{"compound": "Ba3Lu2O5Se", "space_group": "P4/mmm", "method": "r²SCAN", "formation energy [eV per atom]": -3.22}